DFT results

- elemental silicon-I, Cl(Si) center, charge +2, spin 1/2, about C2v symmetry, nucleus: Si with 4 Si at 2.35 to 2.37 Å, 3.54 Å from the atom with the most spin, mean of 2 alike: PBEsol on HSE06 geometries (remark: another electronic state than HSE06's) atomic spin population (Voronoi partitioning) 0.006 electrons